Calculations on an O atom (bonded to 3 Ga; 2.66 Å from the defect) at interstitial H (charge +1; as a hydroxyl; nearest metals Ga at 2.3 Å, Ga at 2.6 Å, In at 2.8 Å, In at 3.1 Å and In at 3.1 Å) in a-InGaZnO4 model prepared by cooling at 3 K/ps with LAK on r2SCAN geometries (remark: such values missed their lab check; a learned potential made the glass) yield a NQCC C_Q for ¹⁷O of 5.13 MHz.